## ScZr2HgN (space group P4/mmm)
DFT-HSE06 results
ΔHf: -1.03 eV per atom

## Nb2Hf2GeSi (space group #99)
DFT-HSE06 results
ΔHf: -0.34 eV per atom

## MgHg4Se2Te3 (space group #119)
DFT (LDA) results
ΔHf: -0.28 eV per atom

## Li2MgCl2Br2 (space group Cmmm)
PET-MAD-S 1.6 (machine-learned potential) results
ΔHf: -1.97 eV per atom

## MgYIr2Ga2 (space group #164)
r2SCAN+D3(BJ)-ATM+SOC results
ΔHf: -0.73 eV per atom

## Hf3S4Te2 (space group #156)
DFT-r2SCAN results
remark: doubtful: it includes the strain energy of another functional's geometry
ΔHf: -1.52 eV per atom

## Au2In2SnSb (space group #160)
DFT-PBEsol results
ΔHf: -0.15 eV per atom

## VCdI4 (space group #12)
DFT-r2SCAN results
remark: doubtful: it includes the strain energy of another functional's geometry
ΔHf: -0.95 eV per atom

## Hf2Pd (space group #139)
LAK results
ΔHf: -0.44 eV per atom

## LaZrCo2Ge2 (space group P-3m1)
SevenNet-0 (machine-learned potential) results
ΔHf: -0.68 eV per atom

## ScInSnAl (space group #47)
DFT (LDA) results
remark: doubtful: it includes the strain energy of another functional's geometry
ΔHf: -0.36 eV per atom

## K3RbPd2O4 (space group Cm)
DFT-r2SCAN results
ΔHf: -1.17 eV per atom

## Ti4Ni4In2SbAs (space group #82)
r2SCAN+rVV10 results
ΔHf: -0.58 eV per atom

## HfSe5 (space group #63)
r2SCAN+D3(BJ) results
ΔHf: -0.75 eV per atom

## NbSi4C5 (space group I-4m2)
DFT (LDA) results
remark: doubtful: it includes the strain energy of another functional's geometry
ΔHf: -0.05 eV per atom

## PdSbSe (space group #31)
PET-MAD-S 1.6 (machine-learned potential) results
ΔHf: -0.41 eV per atom